Within PBE+D3(BJ), a sheet of rhombohedral InGaSe2 [No. 160] (3-layer stack) is found to have a mean distance to the nearest neighbour of 2.574 Å, a height between the outermost atoms of 21.37 Å and a mean spacing of the layers of 8.125 Å.
Within r²SCAN+D3(BJ), a sheet of orthorhombic WMoSe4 [No. 51] (2-layer stack) is found to have a mean distance to the nearest neighbour of 2.527 Å, a height between the outermost atoms of 9.866 Å and a mean spacing of the layers of 6.540 Å.
Within GGA-PBEsol, a (100) film of Ga5As2Sb3 (approximately 8 Å thick, {110} in cubic notation, with nitrogen replacing the outermost arsenic) is found to have a mean distance to the nearest neighbour of 2.309 Å, a height between the outermost atoms of 7.120 Å and a distance from a replaced site to the nearest atom of the rest of the film of 1.895 Å.
tetragonal CaBe2Ge2(100) [No. 129] (d_slab = 6.1 Å) was studied in GGA-PBE, where its mean distance to the nearest neighbour equals 2.491 Å, its distance between the film's outermost nuclei equals 4.468 Å and its shortest distance between two atoms equals 2.319 Å.
Within r²SCAN, TiSi2-type titanium digermanide(010) (d_slab = 4.3 Å) is found to have a mean distance to the nearest neighbour of 2.615 Å, a distance between the film's outermost nuclei of 3.443 Å and a shortest distance between two atoms of 2.604 Å.
Within r²SCAN, delafossite copper gallium oxide(11-20) (d_slab = 7.4 Å) is found to have a mean distance to the nearest neighbour of 1.859 Å, a distance between the film's outermost nuclei of 5.979 Å and a shortest distance between two atoms of 1.827 Å.
Within GGA-PBEsol, orthorhombic ZrTiC2(010) [No. 59] (d_slab = 6.8 Å) is found to have a mean distance to the nearest neighbour of 2.180 Å, a distance between the film's outermost nuclei of 4.541 Å and a shortest distance between two atoms of 2.088 Å.
Within r²SCAN, trigonal PdTeSe(11-20) [No. 156] (d_slab = 3.9 Å) is found to have a mean distance to the nearest neighbour of 2.512 Å, a distance between the film's outermost nuclei of 2.531 Å and a shortest distance between two atoms of 2.503 Å.
The (100) surface of SrPd2P2 [I4/mmm] (4.2 Å film) was studied in r²SCAN, where its mean distance to the nearest neighbour equals 2.435 Å, its distance between the film's outermost nuclei equals 2.486 Å and its shortest distance between two atoms equals 2.241 Å.
Within GGA-PBE, a (010) film of zirconium monosilicide (approx. thickness 8 Å, Al instead of the outermost Si) is found to have a mean distance to the nearest neighbour of 2.623 Å, a height between the outermost atoms of 6.202 Å and a distance from a replaced site to the nearest atom of the rest of the film of 2.602 Å.
Within GGA-PBEsol, the (110) surface of PtNi3Al4 [P4/mmm] (4.1 Å film) is found to have a mean distance to the nearest neighbour of 2.452 Å, a distance between the film's outermost nuclei of 2.198 Å and a shortest distance between two atoms of 2.430 Å.
Within GGA-PBE, cinnabar mercury telluride(10-10) (d_slab = 15.1 Å) is found to have a mean distance to the nearest neighbour of 2.743 Å, a distance between the film's outermost nuclei of 14.53 Å and a shortest distance between two atoms of 2.700 Å.
rhombohedral Hf4CN3(11-20) [No. 166] (d_slab = 6.4 Å) was studied in GGA-PBEsol, where its mean distance to the nearest neighbour equals 2.142 Å, its distance between the film's outermost nuclei equals 4.808 Å and its shortest distance between two atoms equals 2.112 Å.
A (110)-oriented surface of orthorhombic tridymite (silica) [No. 20] (d_slab = 13.2 Å) was studied in GGA-PBE, where its mean distance to the nearest neighbour equals 1.593 Å, its distance between the film's outermost nuclei equals 12.03 Å and its shortest distance between two atoms equals 1.535 Å.
The (11-20) surface of In2Ga3P5 [R3m] (4.0 Å film) was studied in GGA-PBEsol, where its mean distance to the nearest neighbour equals 2.349 Å, its distance between the film's outermost nuclei equals 2.757 Å and its shortest distance between two atoms equals 2.283 Å.
bcc chromium(110) (d_slab = 10.1 Å) was studied in GGA-PBE (remark: doubtful), where its mean distance to the nearest neighbour equals 2.407 Å, its distance between the film's outermost nuclei equals 7.899 Å and its shortest distance between two atoms equals 2.393 Å.
monoclinic Pt3NiSi4(010) [No. 11] (d_slab = 8.8 Å) was studied in r²SCAN, where its mean distance to the nearest neighbour equals 2.328 Å, its distance between the film's outermost nuclei equals 7.148 Å and its shortest distance between two atoms equals 2.210 Å.
Within r²SCAN, tetragonal ThRu2Ge2(100) [No. 139] (d_slab = 6.4 Å) is found to have a mean distance to the nearest neighbour of 2.559 Å, a distance between the film's outermost nuclei of 4.434 Å and a shortest distance between two atoms of 2.359 Å.
The (100) surface of CeRuPO [P4/nmm] (4.0 Å film) was studied in GGA-PBEsol, where its mean distance to the nearest neighbour equals 2.216 Å, its distance between the film's outermost nuclei equals 2.503 Å and its shortest distance between two atoms equals 2.205 Å.
Within GGA-PBE, tetragonal Na4MgTe2Cl2(100) [No. 139] (d_slab = 8.8 Å) is found to have a mean distance to the nearest neighbour of 2.787 Å, a distance between the film's outermost nuclei of 6.182 Å and a shortest distance between two atoms of 2.570 Å.
monoclinic TiIrSi2(001) [No. 11] (d_slab = 6.0 Å) was studied in r²SCAN, where its mean distance to the nearest neighbour equals 2.392 Å, its distance between the film's outermost nuclei equals 5.282 Å and its shortest distance between two atoms equals 2.348 Å.
Within GGA-PBEsol, the (0001) surface of SnO2 [P3221] (8.3 Å film) is found to have a mean distance to the nearest neighbour of 1.957 Å, a distance between the film's outermost nuclei of 6.128 Å and a shortest distance between two atoms of 1.923 Å.
Within r²SCAN, hexagonal LaAu2(10-11) [No. 191] (d_slab = 8.1 Å) is found to have a mean distance to the nearest neighbour of 2.870 Å, a distance between the film's outermost nuclei of 5.971 Å and a shortest distance between two atoms of 2.741 Å.
orthorhombic lanthanum scandate(001) [No. 62] (d_slab = 5.6 Å) was studied in GGA-PBEsol, where its mean distance to the nearest neighbour equals 2.084 Å, its distance between the film's outermost nuclei equals 4.560 Å and its shortest distance between two atoms equals 1.971 Å.
Within GGA-PBEsol, bcc tantalum(001) (d_slab = 21.3 Å) is found to have a mean distance to the nearest neighbour of 2.806 Å, a distance between the film's outermost nuclei of 19.36 Å and a shortest distance between two atoms of 2.733 Å.
antifluorite lithium oxide(311) (d_slab = 12.6 Å) was studied in GGA-PBE, where its mean distance to the nearest neighbour equals 1.891 Å, its distance between the film's outermost nuclei equals 11.60 Å and its shortest distance between two atoms equals 1.724 Å.
Within GGA-PBE, L10 NiFe(110) [No. 123] (d_slab = 8.9 Å) is found to have a mean distance to the nearest neighbour of 2.482 Å, a distance between the film's outermost nuclei of 7.086 Å and a shortest distance between two atoms of 2.466 Å.
Within PBE+D3(BJ), a sheet of Ge2CO2 [I-4m2] (1 layer) is found to have a mean distance to the nearest neighbour of 1.856 Å, a height between the outermost atoms of 4.239 Å and a lattice constant a of 3.124 Å.
B1 hafnium nitride(001) (d_slab = 6.8 Å) was studied in GGA-PBE, where its mean distance to the nearest neighbour equals 2.210 Å, its distance between the film's outermost nuclei equals 4.740 Å and its shortest distance between two atoms equals 2.138 Å.
hexagonal AuCd(11-20) [No. 187] (d_slab = 9.1 Å) was studied in GGA-PBEsol, where its mean distance to the nearest neighbour equals 2.788 Å, its distance between the film's outermost nuclei equals 7.634 Å and its shortest distance between two atoms equals 2.758 Å.
Within LDA, tetragonal Ti2Ag(001) [No. 139] (d_slab = 17.8 Å) is found to have a mean distance to the nearest neighbour of 2.784 Å, a distance between the film's outermost nuclei of 15.74 Å and a shortest distance between two atoms of 2.742 Å.
tetragonal RhPt(110) [No. 123] (d_slab = 9.6 Å) was studied in GGA-PBEsol, where its mean distance to the nearest neighbour equals 2.683 Å, its distance between the film's outermost nuclei equals 7.618 Å and its shortest distance between two atoms equals 2.667 Å.